amorphous HfO2 on amorphous In2O3, added N atom (bonded to 1 In at 2.07 Å and 3 Hf at 2.12 to 2.23 Å; 1.6 Å into the amorphous HfO2 from the interface) at an O vacancy with 2 N in place of 2 O beside it (charge +6; 1.3 Å into the amorphous In2O3 from the interface) in a stack by HSE06 hybrid DFT (remark: one small model of the interface; includes a wider rearrangement of the stack; an unsure alignment; atoms move off their sites) → intrinsic-atomic-orbital (IAO) charge of N (ground state) -0.94 e